Calculated properties

Formula & Space group & Method & Energy of mixing from LaN and YN in the Fm-3m structure [meV/atom] \\
\hline
cubic LaN4Y3 & Pm-3m & AM05 & 70.62 \\
tetragonal LaN2Y & P4/mmm & PBEsol & 86.81 \\